formula & space group & system & theory & remark & result \\
\hline
α-cristobalite SiO2(101) with 4.9 single silanols per nm² & - & band of the O-H stretch of hydrogen-bonded OH bonded to Hf and Si (one mode per cell) at the reacting site after the step O-HfI3* + H → O-HfI2* + HI (earlier: HfI4 binds at O-H and loses I as HI), 1.6 nm² cell & r2SCAN+rVV10 & such values missed their lab check in r2SCAN+rVV10; the product may have lower forms & harmonic frequency 3538 1/cm; harmonic frequency ω of the deuterated analog (D for H) 2577 1/cm \\
bare (0001)-oriented Ru & - & band of the antisymmetric C-H stretch of CH3 bonded to C (4 modes per cell) at the reacting site after the step ZnEt2 → ZnEt* + Et*, 1.0 nm² surface cell & GGA-PBEsol & such values missed their lab check in r2SCAN+rVV10; the product may have lower forms & intensity-weighted average harmonic wavenumber 2988 1/cm \\
α-germanium & - & F–Al complex (F$_{i}$–Al$_{Ge}$), at the measured lattice, charge 0, C1 but nearly Cs symmetry, local vibrational mode: the highest of 4, shared by the defect's Al and F & RPBE & the cell may be too small & harmonic frequency calculated in the 64-atom host supercell with one k-point 590 1/cm \\
hexagonal gallium nitride & - & Be–B complex (Be$_{i}$–B$_{Ga}$), charge +2, Cs symmetry, local vibrational mode: the 7th highest of 13, mostly of atoms other than the defect's B and Be, in a phonon gap & r²SCAN & its lab check passed, but had no case like this & harmonic vibrational frequency 485 1/cm; harmonic vibrational frequency with the defect's ¹¹B replaced by ¹⁰B 486 1/cm \\
hydroxylated monoclinic HfO2(-111), with 2.3 terminal OH and 2.3 bridging OH per nm² & - & band of the Hf-O stretch of OH bonded to two Hf (mixed with the bend of OH bonded to two Hf; the higher in wavenumber of 2 such; one mode per cell) at the reacting site after the step O-H* + HfBr4 → O-HfBr3* + HBr, 1.3 nm² cell & rev-vdW-DF2 & such values missed their lab check in r2SCAN+rVV10; the product may have lower forms; less sure, as it couples to atoms that were held & harmonic frequency 594 1/cm \\
HZO & Pc & Sc–N complex (Sc$_{Hf}$–N$_{O}$), polar orthorhombic phase, Hf and Zr in alternate (001) planes, charge +3, at a 3-fold site of O, C1 symmetry, local vibrational mode: the highest of 2 & RPBE at r2SCAN's lattice & its lab check passed, but had no case like this & harmonic vibrational frequency 1080 1/cm \\
zinc-blende ZnSe & - & H–vacancy complex (H$_{i}$–v$_{Zn}$), charge -1, C3v symmetry, local vibrational mode: the 2nd highest of 2, a bend or wag of H across its bond to Se, 2-fold degenerate & HSE06 at r2SCAN's lattice & - & harmonic frequency calculated in the 64-atom host supercell with one k-point 511 1/cm \\
H-passivated Si(100)-2×1 surface made up of H–Si–Si–H dimers & - & band of the C-H stretch of CH2 bonded to C and N (the highest in wavenumber of 4 such; one mode per cell) at the reacting site after the step Si-H* + Hf(NEt2)4 → Si-Hf(NEt2)3* + HNEt2, 1.2 nm² surface cell & GGA-PBEsol & the product may have lower forms & harmonic frequency 2977 1/cm \\
NH$_{2}$/NH-terminated β-Si$_{3}$N$_{4}$(0001) (6.0 NH$_{2}$ nm⁻², 6.0 NH nm⁻²) & - & band of the antisymmetric C-H stretch of CH3 bonded to C (12 modes per cell) at the reacting site after the step N-H* + Mo(NtBu)2(NMe2)2 → N-Mo(NtBu)2(NMe2)* + HNMe2, 1.5 nm² surface cell & r2SCAN+rVV10 & such values missed their lab check in r2SCAN+rVV10; the product may have lower forms & intensity-weighted average harmonic wavenumber 3096 1/cm; anharmonicity-corrected wavenumber (Morse model) 2967 1/cm; harmonic frequency ω of the deuterated analog (D for H) 2293 1/cm \\
hydroxylated α-Al2O3(1-102), with 4.1 terminal OH and 4.1 bridging OH per nm² & - & band of the O-H stretch of hydrogen-bonded OH bonded to three Al (the 3rd highest in wavenumber of 3 such; one mode per cell) at the reacting site after the step O-H* + SiMe3(NMe2) → O-SiMe3* + HNMe2, 1.2 nm² cell & GGA-PBEsol & such values missed their lab check in r2SCAN+rVV10; the product may have lower forms & harmonic frequency 2294 1/cm \\
β-Ga2O3 & C2/m & Li on Ga's site next to S on O's site, charge +2, at a 6-fold site of Ga and a 4-fold site of O, C1 but nearly Cs symmetry, local vibrational mode: the 2nd highest of 2, an asymmetric O-S-O stretch & PBEsol at r2SCAN's lattice & its lab check passed, but had no case like this & harmonic vibrational frequency 848 1/cm \\
wurtzite aluminum nitride & - & Ge–B complex (Ge$_{Al}$–B$_{Al}$), charge -1, Cs symmetry, local vibrational mode: the only one, mainly a stretch of N-B & RPBE at r2SCAN's lattice & - & harmonic vibrational frequency 1305 1/cm \\
CuAu-type InGaAs$_{2}$ & - & H–Be complex (H$_{i}$–Be$_{Ga}$), In and Ga in alternate (001) planes (the real alloy is mostly random), charge 0, Cs symmetry, local vibrational mode: the 3rd highest of 6 & r²SCAN & the cell may be too small; less sure, as it changed much with one k-point & harmonic vibrational frequency 506 1/cm; harmonic vibrational frequency of the deuterated defect (H → D) 503 1/cm \\
3C-SiC & F-43m & B on Si's site next to C on Si's site, 3C polytype, charge 0, Cs symmetry, local vibrational mode: the highest of 6, mostly of atoms other than the defect's C and B, in a phonon gap & r²SCAN & its lab check passed, but had no case like this & harmonic vibrational frequency 715 1/cm \\
bare (111)-oriented Ir & - & band of the C-H stretch of CH3 bonded to N (the highest in wavenumber of 3 such; 2 modes per cell) at the reacting site before the step NMe2* + H* → HNMe2 (earlier: HNMe2 dissociates at a bond to H), 1.0 nm² surface cell & GGA-PBEsol & such values missed their lab check in r2SCAN+rVV10 & intensity-weighted average harmonic wavenumber 2938 1/cm \\
bare wurtzite ZnO(10-10) & - & band of the Mo-O stretch of O bonded to Mo and Zn (one mode per cell) at the reacting site after the step MoO2Cl2 → MoO2Cl* + Cl*, 1.3 nm² cell & rev-vdW-DF2 & such values missed their lab check in r2SCAN+rVV10; the product may have lower forms & harmonic frequency 837 1/cm \\